Calculated properties

1. AlBN2 (P3m1), neutral H interstitial, -1% biaxial strain in the (0001) plane, 36-atom supercell: DFT (PBEsol) maximum host-atom displacement Δr_max 0.503 Å
2. ordered Hf0.5Zr0.5Si0.5Ge0.5O4 (I-4m2), neutral O vacancy defect (next to 1 Ge), periodic cell with 36 atoms: DFT (PBEsol) maximum host-atom displacement Δr_max 0.419 Å